PET-OMat-S (machine-learned potential) run on ZnSiO₃ (space group R32, #155), Cd_Zn defect, 1 in every 8 substituted finished: ΔE_sub = 1.51 eV
EAM (force field) run on B2 CoAl (space group Pm-3m), (110) surface, 22.2 Å film finished: E_surf = 2.84 J/m²
DFT-LDA run on ScBC (space group P63/mmc) finished: N(E) within ~0.4 eV of E_F = 0.145 states/eV per atom
GGA-PBEsol run on RuPt (space group P4/mmm, #123), ε_biaxial = -1.6%, strain plane (001) finished: a = 2.656 Å, unit-cell edge length c = 3.936 Å
SevenNet-0 (machine-learned potential) run on YGaAlN₃ (space group P2₁, #4), (100) surface plane, d_slab = 10.2 Å finished: E_surf = 1.43 J/m²
r²SCAN+rVV10 run on ZnFe₂HfO₆ (space group R3, #146), N_O defect (site 2 of 2), 1 in every 24 substituted finished: net magnetic moment of the simulation cell (spin only) = 1 Bohr magnetons, maximum local spin moment = 3.794 Bohr magnetons
r²SCAN run on SrAlGe (space group P-6m2), neutral Sr vacancy, 24-atom cell, from the pure elements finished: formation enthalpy = 2.61 eV
r²SCAN run on Sc₂InAlN₄ (space group P2/m, #10), Sc_In⁰ defect, 32-atom supercell, elemental reference states finished: formation enthalpy = -4.69 eV
GGA-PBEsol run on Ni₂GeSi (space group Pmc2₁, #26), (010) surface plane, d_slab = 11.2 Å finished: workfunction = 4.48 eV
PBE+D3(BJ) run on Sn₃S₂Se₄ (space group P3m1, #156), Cl_S defect (site 2 of 2), 25% Cl substitution finished: calculated HOMO-LUMO energy gap ΔE_HL = 0.000 eV
GGA-PBE run on HfSnSeS₃, free-standing 2D crystal (remark: doubtful: the smearing may have much effect on the result) finished: average in-plane Young's modulus of the sheet = 50.76 N/m
r²SCAN run on W2Se3S (space group Cm) finished: hole conductivity effective mass (directional harmonic mean) = 0.799 m0
GGA-PBE run on Y3Sc4InN8 (space group Pm), neutral Y vacancy (site 3 of 3), 32-atom cell (remark: doubtful: the moment doesn't fit the electron count, so bands are partly filled on this k-mesh) finished: net magnetic moment of the simulation cell (spin only) = 2.456 Bohr magnetons, maximum local spin moment = 0.355 Bohr magnetons
GGA-PBE run on SnPbGe₂ (space group R3m, #160), (112̄0) surface plane, d_slab = 4.5 Å finished: EA = 4.12 eV
PBE+D3(BJ) run on CuSnO₂ (space group P4mm, #99), free-standing 2D crystal, number of layers: 2 (remark: doubtful) finished: N(E) within ~0.2 eV of E_F = 0.276 states/eV per atom
GGA-PBE run on Si₃C₅ (space group P4̄3m, #215), N_Si defect, 1 in every 12 substituted finished: a = 4.162 Å, avg. dopant–NN distance (4 neighbors) = 1.640 Å, change in cell volume per atom = -3.219 %
GGA-PBE run on AgO (space group P4₂/mmc, #131), (101) surface plane, d_slab = 8.3 Å (remark: doubtful: it includes the strain energy of another functional's geometry) finished: E_surf = 0.59 J/m²
GGA-PBE run on rutile GeO2 (space group P42/mnm), (100) surface, 4.4 Å film finished: EA = 6.18 eV
WC run on CoNi2Ge6 (space group Immm) finished: calculated electronic band gap = 0.00 eV
PET-OMAD-S (machine-learned potential) run on stishovite (SiO2) (space group P42/mnm), Al substituting for Si, 1 in 8 finished: ΔE_sub = 1.45 eV
HSE run on CsRbPdBr₃Cl₃ (space group C2, #5) finished: calculated electronic band gap = 1.53 eV
r²SCAN+rVV10 run on Na₂CoGaO₄ (space group C2/m, #12), (010) surface plane, d_slab = 4.4 Å finished: valence band maximum below the vacuum level = 3.63 eV
DFT-LDA run on ScGe₂SbSe₅ (space group P3m1, #156), free-standing 2D crystal, thickness 1 layer finished: hole conductivity effective mass (directional harmonic mean) = 0.313 m0
PBE+D3 run on GeSi₅N₈ (space group I4̄, #82), v_Si⁰ defect (site 1 of 2), 28-atom supercell finished: net magnetic moment of the simulation cell (spin only) = 4 Bohr magnetons, maximum local spin moment = 0.482 Bohr magnetons
r²SCAN run on LaH3 (space group Fm-3m), (110) surface, 9.7 Å film finished: E_surf = 0.85 J/m²
PET-MAD-S 1.6 (machine-learned potential) run on LuB2C2 (space group P4/mbm) finished: formation energy per atom = -0.54 eV/atom
HSE06@PBE run on Al₂AsP (space group P3m1, #156), (112̄0) surface plane, d_slab = 7.9 Å finished: calculated lowest direct bandgap = 2.522 eV
PBE+D3(BJ) run on SnO (space group Pmn2₁, #31) finished: a = 3.351 Å, b-axis lattice constant = 5.723 Å, crystal density = 6.033 g/cm³, average nearest-neighbour interatomic distance = 2.153 Å, mean layer spacing = 5.723 Å; vs observed: SnO (tetragonal, P4/nmm): density = 6.45 g/cm³ (298 K)
r²SCAN run on B2 ZrRu (space group Pm3̄m, #221) finished: N(E) within ~0.4 eV of E_F = 0.301 states/eV per atom
GGA-PBEsol run on Li₂O (space group R3̄m, #166), Cd_Li defect, +1.6% (111) epitaxial strain, dopant fraction 1/16 finished: a = 3.294 Å, unit-cell edge length c = 8.891 Å, avg. dopant–NN distance (4 neighbors) = 2.293 Å, change in cell volume per atom = 12.92 %
r²SCAN run on ZrReSi (space group P6̄2m, #189), (101̄0) surface plane, d_slab = 12.0 Å finished: workfunction = 4.00 eV
r²SCAN run on LiMnAs (space group P4/nmm, #129), (100) surface plane, d_slab = 9.6 Å (remark: not the ground state) finished: N(E) within ~0.2 eV of E_F = 0.550 states/eV per atom, spin polarization ratio near the Fermi energy = -5.05 %, maximum local spin moment = 3.389 Bohr magnetons